Calculated properties

## Ta2VC3 (I4/mmm)
PET-OMat-S (machine-learned potential) results
wavenumber of the lowest-lying optical phonon at the Brillouin zone centre (negative if imaginary): 129.1 cm-1

## Ba2ZrSnO6 (P4/mmm)
DFT-PBE results
wavenumber of the lowest-lying optical phonon at the Brillouin zone centre (negative if imaginary): 83.58 cm-1

## cubic Rb2AgSbCl6, on the lattice of Cs2AgSbCl6
DFT-PBEsol results
wavenumber of the lowest-lying optical phonon at the Brillouin zone centre (negative if imaginary): -45.18 cm-1
relative permittivity εr (electronic contribution, averaged over directions): 4.660
static refractive index n(0) averaged over directions: 2.159
optical birefringence (extraordinary minus ordinary): 0.000

## ordered ZnS0.5Se0.5 (P-4m2)
revPBE results
wavenumber of the lowest-lying optical phonon at the Brillouin zone centre (negative if imaginary): 69.25 cm-1

## InSbSeTe2, two-dimensional crystal, on the lattice of BiSbSeTe2
PET-OMat-S (machine-learned potential) results
wavenumber of the lowest-lying optical phonon at the Brillouin zone centre (negative if imaginary): 15.48 cm-1

## Ta3SbO10 (Pm)
MACE-MPA-0 (machine-learned potential) results
wavenumber of the lowest-lying optical phonon at the Brillouin zone centre (negative if imaginary): 39.10 cm-1

## rutile SnO2 (P42/mnm), +1.5% uniaxial strain along [100], other dimensions held
DFT-PBEsol results
remark: doubtful
wavenumber of the lowest-lying optical phonon at the Brillouin zone centre (negative if imaginary): 115.0 cm-1

## Ba2LaNbO6 (C2/m)
SevenNet-0+D3(BJ) (machine-learned potential) results
wavenumber of the lowest-lying optical phonon at the Brillouin zone centre (negative if imaginary): 60.74 cm-1

## CuAlTe2 (I-42d), +2.4% uniaxial strain along [110], other dimensions held
DFT-PBEsol results
wavenumber of the lowest-lying optical phonon at the Brillouin zone centre (negative if imaginary): 53.14 cm-1

## GaAlNAs (P3m1)
DFT-PBEsol results
remark: doubtful: differences from other cells or methods may come from unequal k-meshes, smearings or other settings
wavenumber of the lowest-lying optical phonon at the Brillouin zone centre (negative if imaginary): 92.80 cm-1

## YIn2AlN4 (I4/mmm)
PET-OMAD-S (machine-learned potential) results
wavenumber of the lowest-lying optical phonon at the Brillouin zone centre (negative if imaginary): -289.3 cm-1

## ZrGeO4 (Cmmm)
DFT-PBE results
wavenumber of the lowest-lying optical phonon at the Brillouin zone centre (negative if imaginary): 132.0 cm-1

## Sr2SnZrO6 (I4/m)
MACE-MPA-0 (machine-learned potential) results
wavenumber of the lowest-lying optical phonon at the Brillouin zone centre (negative if imaginary): -80.52 cm-1

## PtNiSi (F-43m), at 10 GPa
DFT-PBE results
wavenumber of the lowest-lying optical phonon at the Brillouin zone centre (negative if imaginary): 204.3 cm-1

## Na3H6NbO7 (R3)
MACE-MPA-0 (machine-learned potential) results
wavenumber of the lowest-lying optical phonon at the Brillouin zone centre (negative if imaginary): 112.7 cm-1

## HfNbSi2 (Pmc21)
PET-OMAD-S (machine-learned potential) results
wavenumber of the lowest-lying optical phonon at the Brillouin zone centre (negative if imaginary): 111.8 cm-1